DFT results

SnPtS₂Te₂, free-standing 2D crystal; GGA-PBE (remark: doubtful); E_vac − E_CBM: 4.28 eV
Bi₂SeS₂, free-standing 2D crystal; HSE; E_vac − E_CBM: 3.67 eV
SnGeS₂Se₂, free-standing 2D crystal; HSEsol; E_vac − E_CBM: 5.60 eV
SnGeSb₄Te₈, free-standing 2D crystal, uniaxially strained in-plane by +0.8%, normal to a shortest lattice vector; HSE (remark: doubtful); E_vac − E_CBM: 5.04 eV
MgO, sheet; DFT-LDA; E_vac − E_CBM: 1.88 eV
InGaSe2, sheet; HSE06@PBE (remark: doubtful); E_vac − E_CBM: 4.06 eV
Sb₂S₃, free-standing 2D crystal, uniaxial ε = +1.2% along the shortest lattice translation; HSE06@PBE; E_vac − E_CBM: 4.94 eV
WMoS4, sheet, -1.5% biaxial strain in its plane; HSE06@PBE; E_vac − E_CBM: 3.54 eV
SrBrI, sheet; HSE06@PBE (remark: doubtful); E_vac − E_CBM: 1.84 eV
GeSSe, sheet, on the lattice of PtSSe; r²SCAN (remark: doubtful); E_vac − E_CBM: 6.12 eV
CsF, free-standing 2D crystal; r²SCAN; E_vac − E_CBM: 0.31 eV
BiSbTe3, sheet; WC; E_vac − E_CBM: 4.40 eV
HfSe₂, free-standing 2D crystal; HSE; E_vac − E_CBM: 4.77 eV
SnBiSbTe4, sheet, -1.5% biaxial strain in its plane; GGA-PBE; E_vac − E_CBM: 4.17 eV
SnSe₂, free-standing 2D crystal; DFT-LDA; E_vac − E_CBM: 5.44 eV
GeC, sheet, +1.6% uniaxial strain along a shortest lattice vector, other dimensions held; MS2; E_vac − E_CBM: 2.70 eV
MoSeS, free-standing 2D crystal; HSEsol (remark: doubtful); E_vac − E_CBM: 3.51 eV
Ga₄TeSeS₂, free-standing 2D crystal, +4% equibiaxial in-plane strain; r²SCAN+D3(BJ) (remark: doubtful); E_vac − E_CBM: 4.54 eV
MgAl₂H₈, free-standing 2D crystal, +1.5% equibiaxial in-plane strain; GGA-PBEsol; E_vac − E_CBM: 3.37 eV
SnO, free-standing 2D crystal; GGA-PBE; E_vac − E_CBM: 2.05 eV
In3Ga3S2Se4, sheet; PBE+D4 (remark: doubtful); E_vac − E_CBM: 4.15 eV
SnGeSSe, sheet; WC (remark: doubtful: the k-points may have missed a band edge, or a crossing of bands); E_vac − E_CBM: 3.78 eV
GaSbSe₃, free-standing 2D crystal; rev-vdW-DF2 (remark: doubtful); E_vac − E_CBM: 4.78 eV
Bi₃SbS₃Te₃, free-standing 2D crystal, +2% equibiaxial in-plane strain; PBE+D3 (remark: doubtful); E_vac − E_CBM: 4.94 eV
RuTiCl6, sheet; RPBE; E_vac − E_CBM: 4.91 eV
Sn3Se4S2, sheet; GGA-PBEsol; E_vac − E_CBM: 5.21 eV
SnGeSeTe, sheet, +3% uniaxial strain along a shortest lattice vector, other dimensions held; HSE06@PBE (remark: doubtful); E_vac − E_CBM: 3.90 eV
Zr₃S₂Se₄, free-standing 2D crystal; GGA-PBE; E_vac − E_CBM: 5.12 eV
Cd₂ZnCl₆, free-standing 2D crystal, +3.6% equibiaxial in-plane strain; HSE; E_vac − E_CBM: 3.20 eV
ScTeCl, sheet, +2% uniaxial strain along a shortest lattice vector, other dimensions held; DFT-LDA; E_vac − E_CBM: 5.06 eV
Ge₂BiSb₃Te₈, free-standing 2D crystal, +0.75% equibiaxial in-plane strain; GGA-PBE (remark: doubtful); E_vac − E_CBM: 4.39 eV
MoSTe, free-standing 2D crystal, uniaxial ε = +2% along the shortest lattice translation; GGA-PBEsol (remark: doubtful); E_vac − E_CBM: 4.85 eV